At the r2SCAN+D3(BJ) level, CuC2NH2Br in P-1 (remark: without LO-TO splitting) shows a highest optical phonon frequency at Γ of 3191 cm⁻¹.
At the PBEsol level, GaCu₂BaS₄ in I-42m (remark: without LO-TO splitting) shows a highest optical phonon frequency at Γ of 365 cm⁻¹.
At the MACE-MPA-0+D3(BJ) (machine-learned potential) level, TiHf₂SiC₄ in P3m1 (remark: doubtful: it relaxed to a cell whose proportions differ from the given one's by over 8%; without LO-TO splitting) shows a highest optical phonon frequency at Γ of 684 cm⁻¹.
According to PET-OMAD-S (machine-learned potential), GeVCSn in Cc (pressurized to 5 GPa) (remark: without LO-TO splitting) has a highest optical phonon frequency at Γ of 582 cm⁻¹.